compound	symmetry	case	theory	work function Φ [eV]
Zr2Se3	C2/m	(001) slab	DFT (r2SCAN)	3.35
Mg13Hg4Al12	I-43m	(110) slab	DFT (r2SCAN)	3.85